DFT results

Calculations on Fm-3m MnSe(100) on I4/mmm Ca2ZnN2(001) with r2SCAN+rVV10 with HSE06 band edges yield a valence band step from the substrate to the film of -0.831 eV and a conduction band step from the substrate to the film of -0.232 eV.

Calculations on F-43m GaSb(110) on Pm-3m BaZrO3(110) with r2SCAN+rVV10 with HSE06 band edges yield a valence band step from the substrate to the film of 4.13 eV and a conduction band step from the substrate to the film of 0.0621 eV.

With r2SCAN+rVV10 with HSE06 band edges, we obtain for Ibam SiSe2(010) on Fd-3m Ge(110), fit 2 a valence band step from the substrate to the film of -1.90 eV and a conduction band step from the substrate to the film of 0.0846 eV.

With r2SCAN+rVV10 with HSE06 band edges, we obtain for Fm-3m MnO(100) on R-3m CuGaO2(01-12) a valence band step from the substrate to the film of -0.587 eV and a conduction band step from the substrate to the film of -0.0178 eV.

Calculations on NiWO₄(120) on rhombohedral Al₂O₃(011̄2), fit 2 with r2SCAN+rVV10 with HSE06 band edges yield a valence band step from the substrate to the film of 1.27 eV and a conduction band step from the substrate to the film of -3.04 eV.

With r2SCAN+rVV10 with HSE06 band edges, we obtain for R-3m CuRhO2(01-12) on I-4 ZnAl2Te4(100), fit 2 a valence band step from the substrate to the film of -0.256 eV and a conduction band step from the substrate to the film of -0.161 eV.

Calculations on Cs₂O(101̄4) on Nb₂Se₉(001) with r2SCAN+rVV10 with HSE06 band edges yield a valence band step from the substrate to the film of -0.189 eV and a conduction band step from the substrate to the film of 0.591 eV.

Calculations on F-43m GaAs(110) on R-3m SrCN2(01-12) with r2SCAN+rVV10 with HSE06 band edges yield a valence band step from the substrate to the film of 2.71 eV and a conduction band step from the substrate to the film of -0.397 eV.